{"compound": "amorphous SiO2 with 4.1 OH per nm²", "system": "reaction O-H* + HfCp(NMe2)3 → O-Hf(C5H5)(NMe2)2* + HNMe2 (HfCp(NMe2)3 = (cyclopentadienyl)tris(dimethylamido)hafnium) at a full inhibitor layer of methanesulfonic acid (bound by MeSO3H + OH* → CH3SO3* + H2O; 3.4 per nm²), less one molecule per cell,, 1.45 nm² cell, gas at 10 Pa", "method": "transition-state theory on HSE06-D3(BJ)//r²SCAN+rVV10", "remark": "not checked against measurements; a spectator ligand has slipped on or left its metal; an unconfirmed saddle; one patch of a glass that a learned potential made; the slab has a lower form; with estimated vibrations", "base-10 logarithm of the reverse rate coefficient in s⁻¹ at 250 °C": 11.1}